DFT results

- Pb₂O₃ (001) surface (Pnma), 8.8 Å thin film: DFT-PBEsol ionization energy 5.15 eV
- GdSeO3Cl (Pnma), (010) surface, 10.5 Å film: DFT-PBEsol ionization energy 7.17 eV
- Mg₂SeI₂, S at the Se position in a sheet, sublattice concentration 1/7: DFT-PBEsol ionization energy 6.09 eV
- ScBiSe₃ (010) surface (P2₁/m), 3.9 Å thin film: HSEsol ionization energy 6.33 eV
- MgCd₂SSe₂ (010) surface (Cmc2₁), 7.3 Å thin film: DFT-PBEsol ionization energy 5.97 eV
- Ga₂SeTe₂ (010) surface (Cc), 7.0 Å thin film: HISS ionization energy 5.26 eV
- Cs₂PbBrI₃ (100) surface (Immm), 8.8 Å thin film: DFT (r2SCAN) ionization energy 5.22 eV
- Sc₂Te₃ (101̄0) surface (R3̄), 8.1 Å thin film: SCAN ionization energy 5.29 eV
- Pb₂HgF₆ (001) surface (Immm), 12.2 Å thin film: DFT-PBEsol ionization energy 6.32 eV
- Li₂TeI₆ (R3̄), 2D form, 1-layer slab: r2SCAN+rVV10+SOC ionization energy 6.46 eV
- Ag₃AuS₂ (010) surface (Ibam), 12.7 Å thin film: DFT (r2SCAN) ionization energy 5.10 eV
- CsNaPH (112̄0) surface (P3m1), 20.3 Å thin film: r2SCAN+D3(BJ) ionization energy 2.97 eV
- Ca2NCl (P63/mmc), (11-20) surface, 3.6 Å film: DFT (r2SCAN) ionization energy 2.77 eV
- MgCd₃SeTe₃ (112̄0) surface (P3m1), 6.8 Å thin film: hybrid DFT (HSE06) ionization energy 6.10 eV
- KBiS₂ (112̄0) surface (P3̄m1), 8.1 Å thin film: DFT-PBEsol ionization energy 4.56 eV
- USb₂O₆ (C2/m), 2D form, N = 2 layers: r2SCAN+D4 ionization energy 6.18 eV
- HfSeTe (P3̄m1), 2D form, N = 2 layers: r2SCAN+D3(BJ) ionization energy 4.95 eV
- Rb₄HfTe₄ (110) surface (I4̄2m), 5.2 Å thin film: hybrid DFT (HSE06) ionization energy 4.33 eV
- MgMn₂O₈ (P3̄m1), 2D form, 1-layer slab: HSEsol ionization energy 9.42 eV
- Cd4HgS3Te2 (Cm), (010) surface, 8.6 Å film: BLYP ionization energy 5.12 eV
- RhNiP (100) surface (P4/nmm), 3.5 Å thin film: HISS ionization energy 5.22 eV
- HgZn₃Te₄ (010) surface (Cm), 10.9 Å thin film: DFT (r2SCAN) ionization energy 5.33 eV
- Pb₂HgS₃ (010) surface (C2/m), 14.8 Å thin film: LAK ionization energy 5.23 eV
- CuGePS (R3m), (11-20) surface, 9.3 Å film: DFT-PBEsol ionization energy 5.03 eV